Calculated properties

| Formula | Space group | Case | measured | Method | Remark | Result |
|---|---|---|---|---|---|---|
| BaAl2S4 | I422 | (100) surface, 15.3 Å film | bulk BaAl2S4 (cubic, Pa-3): band gap = 4.1 eV | HSE06 | - | computed smallest direct gap 4.503 eV |
| tetragonal Bi5Ba8Se | I-4 | neutral v_{Bi} (site 2 of 2), 28-atom cell | - | r2SCAN+SOC | - | density of states within about 0.4 eV of the Fermi level 0.139 states/eV per atom |
| Sr3SiO5 | P4/ncc | H substituting for O (5-fold site), 1 in 20 | - | SCAN+rVV10 | doubtful: it includes the strain energy of another functional's geometry | substitution energy 6.68 eV |
| monoclinic Ni2MnSc2 | C2/m | Pt_{Ni}, 1 in 12 | - | r2SCAN | - | density of states within about 0.4 eV of the Fermi level 0.708 states/eV per atom; net spin moment of the cell 0.041 μB; largest spin moment on one atom 3.844 μB |
| Ce4S5O3 | P-43m | - | - | r2SCAN | - | formation energy -2.30 eV/atom |
| tetragonal NbTl2CsTe4 | I-42m | - | - | r2SCAN | - | volume 40.7 Å³/atom |
| rock-salt tin monoarsenide | - | (110) surface plane, 16.2 Å film | - | r2SCAN | - | surface energy 0.54 J/m2 |
| tetragonal Pd5Sc4Y | P4/mmm | (110) surface plane, 9.4 Å film | - | HISS | - | computed band gap 0.00 eV |
| monoclinic Y2Mg3Si3N8 | Pm | - | - | HSE06 | - | computed widest gap near the Fermi level 2.347 eV; computed gap between filled and empty levels 2.347 eV |
| rhombohedral RhCs3F6 | R-3 | neutral Rh_{i}, 30-atom cell, from the pure elements | - | PBEsol | - | formation energy 5.05 eV |
| Mg2HgZn2Se5 | I-4m2 | - | - | r2SCAN+SOC | doubtful: it includes the strain energy of another functional's geometry | formation energy -0.97 eV/atom |
| Mg2Cd3Se3Te2 | Cm | neutral Cd-on-Te antisite (next to 1 Cd and 3 Mg), 30-atom cell | - | r2SCAN | doubtful: the moment doesn't fit the electron count, so bands are partly filled on this k-mesh | net spin moment of the cell 1.556 μB; largest spin moment on one atom 0.173 μB |
| cubic Fe3MgO4 | Pm-3m | - | - | LAK | - | density of states within about 0.4 eV of the Fermi level 0.600 states/eV per atom; spin polarisation near the Fermi level -99.97 %; largest spin moment on one atom 3.690 μB |
| monoclinic Mn2Ba2As2O | C2/m | - | - | r2SCAN | - | lattice constant a 12.04 Å; lattice constant b 4.200 Å; lattice constant c 7.529 Å |
| tetragonal CuPt5Co4 | P4/mmm | (110) surface plane, 7.6 Å film | - | HSE06 | - | computed band gap 0.00 eV |
| monoclinic Ga9Ag2Mg3 | C2/m | (010) surface plane, 9.6 Å film | - | HSE06 | - | computed band gap 0.00 eV |